DFT results

A gain peak (mostly the C-H stretch of CH2 bonded to two C) in the infrared difference spectrum (after less before, reacting groups only, field normal to the surface, 20 cm-1 line width) of the step O-H* + Ir(MeCp)(chd) → O-Ir(chd)* + MeCpH (chd = 1,3-cyclohexadiene) on hydroxylated (101) face of α-cristobalite SiO2 with 4.9 OH nm⁻² present as single silanols (1.6 nm² cell) was studied in r²SCAN+rVV10 (remark: such values missed their lab check in r2SCAN+rVV10; the product may have lower forms), where its harmonic wavenumber equals 3009 cm-1.
Ge self-diffusion along the Σ9 (221)[1-10] symmetric tilt grain boundary in diamond-cubic Ge (charge 0) was studied in DFT (PBEsol) (remark: not checked against measurements; a filled level lies in the conduction band, so the defect's own charge may not be the cell's), where its migration barrier of the Ge self-interstitial (along [1-10]) equals 0.38 eV.
A defect pair of a W-for-Hf substitution and a F-for-O substitution (WHf–FO) in ordered Hf0.5Zr0.5O2 (space group Pc) (polar orthorhombic phase, Hf and Zr in alternate (001) planes, charge -1, spin 1, on the O site with 2 Hf and 1 Zr at a mean 2.11 Å, about C1 symmetry, nucleus: F with 1 Zr at 2.29 Å, 1 Hf at 2.30 Å, 1 W at 2.32 Å and 2 O at 2.52 to 2.58 Å, part of the defect, 2.32 Å from the atom with the most spin) was studied in r²SCAN on HSE06 geometries, where its net spin on the atom (in its Voronoi cell) equals 0.043 electrons.
Within HSE06 hybrid DFT, a defect pair of a Cl-for-O substitution and a C-for-O substitution (ClO–CO) in monoclinic zirconia (space group P2_1/c) (in its lowest form at each charge) (remark: not checked against measurements) is found to have a lowest principal value of the elastic dipole (positive if it expands the crystal) (charge -1, Fermi level at the valence band top) of 9.5 eV, a middle principal value of the elastic dipole (positive if it expands the crystal) (charge -1, Fermi level at the valence band top) of 22.0 eV and a highest principal value of the elastic dipole (positive if it expands the crystal) (charge -1, Fermi level at the valence band top) of 30.0 eV.
The band of the N-C stretch of CH2 bonded to C and N (mixed with the C-C stretch of CH3 bonded to C; rock of CH3 bonded to C; the lower in wavenumber of 2 such; one mode per cell) at the reacting site after the step N-H* + Hf(NEtMe)4 → N-Hf(NEtMe)3* + HNEtMe on β-Si3N4(0001) with 6.0 NH2 and 6.0 NH per nm² (1.5 nm² cell) was studied in rev-vdW-DF2 (remark: such values missed their lab check in r2SCAN+rVV10; the product may have lower forms), where its harmonic wavenumber equals 864 cm-1.
Within r2SCAN meta-GGA, a defect pair of the O self-interstitial and an Y-for-Al substitution (O_i–Y_Al) in alpha-alumina (in its lowest form at each charge) (remark: the supercell may bias an open shell's anisotropy; not checked against measurements) is found to have a lowest principal value of the elastic dipole (positive if it expands the crystal) (charge +2, Fermi level at the valence band top) of 31.2 eV, a middle principal value of the elastic dipole (positive if it expands the crystal) (charge +2, Fermi level at the valence band top) of 36.9 eV and a highest principal value of the elastic dipole (positive if it expands the crystal) (charge +2, Fermi level at the valence band top) of 49.0 eV.
A B interstitial (B_i) in sphalerite-type cadmium telluride was studied in r²SCAN+rVV10 with HSE06 band edges (remark: a lower state may be missing; a charge may not be stable), where its lowest stable charge equals -1 e.
An O atom (bonded to 2 Ga and 1 Zn; 3.74 Å from the defect) at interstitial H (charge +1; as a hydroxyl; nearest metals Ga at 2.4 Å, Ga at 2.4 Å, Ga at 2.6 Å, Ga at 2.9 Å and Ga at 2.9 Å) in amorphous Ga-Zn oxide (Ga:Zn = 2:1) was studied in LAK on r²SCAN geometries (remark: such values missed their lab check; a learned potential made the glass; includes a lasting rearrangement of the glass), where its quadrupole coupling C_Q of ¹⁷O equals 3.94 MHz.
a shorted capacitor of wurtzite AlN (0001) between TaC(110) electrodes (8 cation planes thick, rock-salt TaC strained to fit the film, abrupt single-domain model) was studied in PBEsol on r²SCAN+rVV10 geometries (remark: the same calculation in r2SCAN+rVV10 missed its lab check; an electrode reconstructed; includes any change in the interface's bonding), where its change in the electron barrier on polarization switching (pointing away from the electrode minus toward it) equals 0.09 eV.
A P interstitial (P_i) in tantalum nitride (space group P-6m2) (P takes a site of N and pushes that atom out, under 1 bar of P2, if no compound forms) was studied in RPBE on rescaled r²SCAN geometries (remark: not checked against measurements; the small cell strains the interstitial, raising its energy), where its log10 of the solubility in P atoms per host atom (100 °C) equals -86.7, its log10 of the solubility in P atoms per host atom (400 °C) equals -50.2 and its log10 of the solubility in P atoms per host atom (800 °C) equals -33.2.
Within HSE06 hybrid DFT, a Ga atom (bonded to 3 N at 1.86 to 1.87 Å; 2.4 Å from the defect's centre; 0.8 Å into the Al0.25Ga0.75N from the interface at the N face (000-1) of GaN) at an N vacancy (charge +3; 1.6 Å into the Al0.25Ga0.75N from the interface at the N face (000-1) of GaN) in a stack of Al0.25Ga0.75N/GaN(0001) with the Al0.25Ga0.75N coherently strained to the substrate (remark: one small model of the interface; the alloy is an ordered stand-in) is found to have an intrinsic-atomic-orbital (IAO) charge of Ga (ground state) of 0.89 e.
A defect pair of a missing Si atom and a F-for-O substitution (VSi–FO) in zirconium silicate (space group I4_1/amd) (in its lowest form at each charge) was studied in r2SCAN meta-GGA (remark: not checked against measurements), where its lowest principal value of the elastic dipole (positive if it expands the crystal) (charge -3, Fermi level at the valence band top) equals 10.3 eV, its middle principal value of the elastic dipole (positive if it expands the crystal) (charge -3, Fermi level at the valence band top) equals 12.5 eV and its highest principal value of the elastic dipole (positive if it expands the crystal) (charge -3, Fermi level at the valence band top) equals 20.2 eV.
An O atom (neighbours Zn at 1.98 Å (which has 4 O), Zn at 2.00 Å (4 O), In at 2.10 Å (4 O), In at 2.39 Å (6 O)) in amorphous ternary oxide containing indium and zinc in a mole ratio of 1 to 1 (defect-free, quenched sample 6) was studied in HSE06 ΔSCF on r²SCAN geometries (remark: not checked against measurements; a learned potential made the glass), where its core-level O 1s binding-energy shift (relative to its element's mean in the defect-free film) equals 0.43 eV.
a layer of chemisorbed atomic nitrogen on stepped Mo(321) (5.4 N atoms/nm²) was studied in RPBE on rescaled rev-vdW-DF2 geometries (remark: the same calculation in rev-vdW-DF2 missed its lab check on pure metals), where its mean adsorption energy per N atom (N taken from gaseous NH3 minus 3/2 H2, negative if exothermic) equals -0.58 eV.
Within LDA on PBEsol geometries, Mo45Si30O25 with an amorphous structure (melt-quenched) (remark: its elements have begun to separate, so it may depend on the cell's size; a learned potential made the glass) is found to have a density of states at the Fermi level of 0.46 states/(eV atom).
a free-standing TiO2(110) thin film (rutile, P42/mnm, 6 cation layers) (2×1 cell, bare, doped with 2 Al for Ti and 1 O vacancy per 38 Å² cell, dopants in the second cation layer) was studied in r²SCAN on r²SCAN+rVV10 geometries (remark: the same calculation in r2SCAN+rVV10 missed its lab check), where its segregation energy from the film's middle (negative if favorable) equals 0.036 eV per Al.
Within HSE06-D3(BJ)//r²SCAN+rVV10, the reaction InMe3 → InMe2* + Me* (dissociative adsorption) on bare Cu2O(111) (1.24 nm² cell) (remark: r2SCAN+rVV10 missed its lab check on barriers; a lower path may exist; a more strongly bound state lies off this path; the gas binds more strongly elsewhere, from where a barrier would be higher; the reference surface relaxed to a lower form; the surface rearranged as it relaxed) is found to have an activation barrier (from the adsorbed state) of 0.22 eV.
Within HSE06 hybrid DFT, a defect pair of a Ta-for-Hf substitution and a Sr-for-Hf substitution (TaHf–SrHf) in monoclinic hafnium oxide (in its lowest form at each charge) (remark: the supercell may bias an open shell's anisotropy; not checked against measurements) is found to have a change in formation energy at a hydrostatic volume change of -1.5% (charge 0) of 178 meV, a change in formation energy at a hydrostatic volume change of +1.5% (charge 0) of -213 meV, a change in formation energy at -2% biaxial strain in the (001) plane (charge 0) of 308 meV, a change in formation energy at +2% biaxial strain in the (001) plane (charge 0) of -339 meV, a change in formation energy at -1% strain under uniaxial stress along [100] (charge 0) of 24 meV and a change in formation energy at +1% strain under uniaxial stress along [100] (charge 0) of -35 meV.
Within r2SCAN meta-GGA, an O vacancy near the interface of amorphous HfO2 on amorphous Al2O3 (1.9 Å into the amorphous HfO2 from interface 1) (remark: one site in one model; shallow levels aren't counted; the defect moves or rebonds away from this site; a lower structure may be missing) is found to have a stable charge with the Fermi level at the VBM of amorphous HfO2 of 2 e and a stable charge with the Fermi level at the CBM of amorphous HfO2 of -2 e.
Within DFT-LDA, polar orthorhombic (Pca21) Hf0.5Zr0.5O2 with Be on 3.12% of the cation sites and compensating vacancies on 1.56% of the O sites ((111) film at 0% biaxial strain, one quasi-random Zr16Hf15BeO63 cell, uniform polarization reversal with the polar and spacer layers swapping roles) (remark: the same calculation in r2SCAN+rVV10 missed its lab check; real films switch at far lower fields) is found to have an intrinsic coercive field from the path's steepest slope (forward) of 10.7 MV/cm and an intrinsic coercive field from the path's steepest slope (backward) of 10.4 MV/cm.
Within harmonic transition-state theory on rev-vdW-DF2, the reaction Ir(cyclo[CCH2CH2CHCHCH2CH2CH])(EtCp)* → Ir(EtCp)* + cyclo[CCH2CH2CHCHCH2CH2CH]* on Si-terminated IrSi(011) (axes b < a < c) (remark: this method missed its lab check on barriers; the barrier may be far too high, as the path may not begin at the reactant's lowest pose) is found to have a log10 of the forward rate constant in s⁻¹ (200 °C) of -0.6, a log10 of the forward rate constant in s⁻¹ (300 °C) of 1.9, a log10 of the forward rate constant in s⁻¹ (400 °C) of 3.6 and a log10 of the backward rate constant in s⁻¹ (300 °C, per site at unit coverages) of -5.8.
H diffusion along the (21-31) twin boundary in hcp Ru was studied in DFT (PBEsol) (remark: the same calculation in r2SCAN missed its lab check), where its energy of the substitutional H above the most stable state of H there equals 1.43 eV and its energy of the interstitial H above the most stable state of H there equals 0.00 eV.
Within HSE06 hybrid DFT, an interstitial O2 molecule in amorphous In-Ga-Zn oxide (In:Ga:Zn = 2:1:2) (mean over sites beside voids) (remark: a learned potential made the glass; not checked against measurements, and a related check on crystals missed) is found to have an effective correlation energy U of 0.13 eV.
A defect pair of a missing C atom and a Sc-for-Si substitution (VC–ScSi) in 4H-silicon carbide (space group P6_3mc) (on the hexagonal site of C and the quasi-cubic site of Si, net spin 1 μB at charge 0 and 0 μB at charge -1) was studied in HISS + one-dimensional multiphonon theory with HSE06 coupling (remark: the spin is unsure; such values missed their lab check badly, and real capture can be far faster), where its direct multiphonon capture cross-section at 300 K (electron capture at charge 0) equals 1.1e-17 cm².
Within optB88-vdW//rev-vdW-DF2, the reaction IrO(Cp)* → IrO* + (Cp)* on Ir(100) (remark: the same calculation in rev-vdW-DF2 missed its lab check; an adsorbate's ring lies on the surface, and has nearly left its metal) is found to have an activation barrier from the adsorbed reactant of 0.28 eV.
The band of the Mo-Cl stretch of Cl bonded to Mo (mixed with the skeletal bend at Mo bonded to Cl and three O; one mode per cell) at the reacting site before the step O-H* + O-MoO2Cl* → (O)2MoO2* + HCl (earlier: MoO2Cl2 binds at O-H and loses Cl as HCl) on Si(100)-(2×1) with 0.5 ML OH and 0.5 ML H (one of each on every dimer, OH all on one side of the row) (1.2 nm² cell) was studied in r²SCAN+rVV10, where its mean length of the stretching bonds equals 2.255 Å, its Cartesian force constant between the bond's two atoms (along the bond) equals 16.8 eV/Å² and its share of the named motion in the band equals 77 %.
The 72 Ga atoms in amorphous Ga2O3 (defect-free, quenched sample 7) was studied in r2SCAN meta-GGA (remark: such values missed their lab check; a learned potential made the glass), where its mean size of the quadrupole coupling C_Q of ⁷¹Ga (over all) equals 16.6 MHz, its mean size of the quadrupole coupling C_Q of ⁷¹Ga (over the 37 bonded to 4 O) equals 16.6 MHz, its mean size of the quadrupole coupling C_Q of ⁷¹Ga (over the 29 bonded to 5 O) equals 16.8 MHz and its mean size of the quadrupole coupling C_Q of ⁷¹Ga (over the 6 bonded to 6 O) equals 15.6 MHz.
Within r²SCAN+rVV10, a C atom (in C5H7O2; bonded to O and 2 C; one of 2 alike) of reacted acetylacetone (enol) (split into C5H7O2 (on La) and H (on O)) on (0001)-oriented hexagonal La2O3 with a hydroxylated surface carrying 10.0 OH sites per nm² (coverage 0.83 per nm²) (remark: one of several forms of this termination; the surface is metastable, as it has a lower form; other products may be lower) is found to have a bond length C-O of 1.26 Å, a shortest bond length C-C of 1.42 Å, a longest bond length C-C of 1.51 Å and a height above the adsorbate-free surface's top heavy atom of 1.8 Å.
Within HSE06 on r²SCAN geometries, an O atom (bonded to 2 Ga and 1 Zn; 3.32 Å from the defect) at two interstitial H from a split H2 (charge 0; as one H on metal and a hydroxyl; the metals nearest to either H are Zn at 1.7 Å, Zn at 1.8 Å, Ga at 2.3 Å, Zn at 2.5 Å and In at 2.7 Å) in amorphous multicomponent oxide with In, Ga and Zn cations in a mole ratio of 1:3:6 (remark: such values missed their lab check; a learned potential made the glass) is found to have a quadrupole coupling C_Q of ¹⁷O of 5.64 MHz.
the gas-phase ligand-exchange reaction MoCl4 + Al(C2H5)3 → Mo(C2H5)Cl3 + Al(C2H5)2Cl was studied in r²SCAN-D4//ωB97X-D3(BJ) (ωB97X-V for some structures) (remark: not checked against measurements; a far lower saddle may exist), where its transition-state enthalpy at 298 K (relative to the separated reactants, triplet path, step 2 of 2) equals -103.3 kJ/mol.
Within LDA on PBEsol geometries, amorphous Ti54Si36O10 (melt-quenched) (remark: a learned potential made the glass) is found to have a density of states at the Fermi level of 0.72 states/(eV atom).
Within r2SCAN meta-GGA, the B–vacancy complex in zirconium (space group P6_3/mmc) (B next to 6 Zr, including the vacancy's formation, B taken from α-rhombohedral B) (remark: not checked against measurements; a site further from the vacancy may bind it more) is found to have a solution energy (without zero-point energy) of 1.69 eV.